First-principles data

Compound	Space group	Functional	Result
AgMnSbCl6	P-31c	r2SCAN+U+rVV10	nearest neighbours (Mn–Cl) 2.54 Å; nearest neighbours (Sb–Cl) 2.66 Å; nearest neighbours (Ag–Cl) 2.74 Å
YZrZn	Cmcm	r2SCAN	electrons per atom (filled shells, Y 4d) 2.5; band centre from the Fermi level (filled shells, Y 4d) -1.70 eV; electrons per atom (filled shells, Zr 4d) 3.2; band centre from the Fermi level (filled shells, Zr 4d) -1.31 eV; electrons per atom (filled shells, Zn 3d) 9.9; band centre from the Fermi level (filled shells, Zn 3d) -7.27 eV
Ag2BaS7U2	I4/mmm, No. 139	r2SCAN+rVV10	states at the Fermi level per eV per atom of its element (Ag 4d) 0.054; states at the Fermi level per eV per atom of its element (Ba 5d) 0.009; states at the Fermi level per eV per atom of its element (U 6d) 0.022; states at the Fermi level per eV per atom of its element (U 5f) 0.57; states at the Fermi level per eV per atom of its element (S 3p) 0.044
Fe7Ge6Y4	Im-3m, No. 229	r2SCAN	largest spin moment within a sphere 3.11 μB